Q: What does rev-vdW-DF2//PBE0-D3(BJ) give for the gas-phase reaction cyclo[C(CHCHO)CHCHCHCH] → cyclo[C(CHCO)CHCHCHCH] + H?
A: The ΔH_298K of reaction is 297.2 kJ/mol.